* MgGa2SiSb4 (I-42m): PET-OMat-S+D3(BJ) (machine-learned potential) elastic constant C44 33.52 GPa, Poisson's ratio (Hill average) 0.276, longitudinal speed of sound in a polycrystal 4.134 km/s, transverse speed of sound in a polycrystal 2.299 km/s, elastic Debye temperature 247.2 K
* potassium cerium iron oxide (KCe2FeO6) (R-3): CHGNet 0.3.0+D3(BJ) (machine-learned potential) elastic constant C44 18.95 GPa, Poisson's ratio (Hill average) 0.297, longitudinal speed of sound in a polycrystal 4.512 km/s, transverse speed of sound in a polycrystal 2.423 km/s, elastic Debye temperature 323.0 K
* WIr2In (P4/mmm): PET-MAD-S 1.6 (machine-learned potential) elastic constant C44 75.65 GPa, Poisson's ratio (Hill average) 0.300, longitudinal speed of sound in a polycrystal 4.425 km/s, transverse speed of sound in a polycrystal 2.364 km/s, elastic Debye temperature 312.2 K
* hafnium platinum nickel germanide (Hf4Pt3NiGe4) (R3m): PET-OMat-S (machine-learned potential) elastic constant C44 58.55 GPa, Poisson's ratio (Hill average) 0.314, longitudinal speed of sound in a polycrystal 4.364 km/s, transverse speed of sound in a polycrystal 2.271 km/s, elastic Debye temperature 283.8 K
* BaAg2Ga3 intermetallic (P6/mmm): DFT (PBEsol) elastic constant C44 36.33 GPa, Drude plasma energy (mean over directions) 5.821 eV, Drude plasma energy (in the basal plane) 5.744 eV, Drude plasma energy (along c) 5.973 eV, resistivity times mean free path, ρλ (mean over directions) 13.01 10⁻¹⁶ Ω m², resistivity times mean free path, ρλ (in the basal plane) 13.04 10⁻¹⁶ Ω m²
* Cs2AgF5 (P4/mmm): DFT (LDA) elastic constant C44 15.03 GPa, Poisson's ratio (Hill average) 0.293, longitudinal speed of sound in a polycrystal 3.049 km/s, transverse speed of sound in a polycrystal 1.648 km/s, elastic Debye temperature 202.2 K
* HfZrSn intermetallic (I4mm): PET-OMat-S (machine-learned potential) elastic constant C44 79.42 GPa, Poisson's ratio (Hill average) 0.327
* calcium lanthanum zirconium oxide (CaLa2ZrO6) (R-3): MACE-MPA-0 (machine-learned potential) elastic constant C44 44.26 GPa, Poisson's ratio (Hill average) 0.246, longitudinal speed of sound in a polycrystal 5.346 km/s, transverse speed of sound in a polycrystal 3.103 km/s, elastic Debye temperature 411.6 K